Simulation summary

Crystal, Space group, Method, Remark, Result
Bi₃ScSe₆, P2₁/m, HSE06 + spin-orbit coupling, -, intrinsic Seebeck coefficient along the least conductive principal axis at 300 K -179 uV/K; intrinsic Seebeck coefficient along the least conductive principal axis at 600 K 373 uV/K; intrinsic Seebeck coefficient along the least conductive principal axis at 900 K 258 uV/K
MgMo₃S₄, P1̄, r2SCAN + spin-orbit coupling, "The undoped crystal's own electrons and holes change the coefficient by 10 μV/K or more up to 10¹⁸ per cm³ at 900 K, and the second set's often at heavier doping and lower temperature too. Those values hang on the gap, and on giving electrons and holes the same relaxation time. r2SCAN usually makes a gap too narrow. HSE06 gives these bands a gap of 1.89 eV", intrinsic Seebeck coefficient along the direction of highest electrical conductivity at 900 K -331 uV/K; undoped Seebeck coefficient along the second-best conducting direction at 900 K -403 uV/K; intrinsic Seebeck coefficient along the least conductive principal axis at 900 K -30 uV/K